amorphous oxide of In and Zn in the atomic ratio 1:3, O atom (bonded to 1 In and 3 Zn at 1.96 to 2.10 Å), defect-free, melt-quenched sample 5 by HSE06 on r2SCAN geometries (remark: such values missed their lab check; a learned potential made the glass) => ¹⁷O quadrupolar coupling constant C_Q 3.29 MHz